With PBEsol + non-self-consistent spin-orbit coupling on rescaled r2SCAN geometries, we obtain for a free-standing (100) nanofilm (thickness 0.68 nm) of HfN [Fm-3m, no. 225] (3 atomic layers, 300 K, current along [011]) (remark: not checked against measurements) a ballistic conductance per width (Fermi level shifted by -0.2 eV) of 6.83 G₀/nm, a ballistic conductance per width (Fermi level shifted by -0.1 eV) of 7.41 G₀/nm, a ballistic conductance per width (Fermi level shifted by +0.1 eV) of 8.07 G₀/nm and a ballistic conductance per width (Fermi level shifted by +0.2 eV) of 8.35 G₀/nm.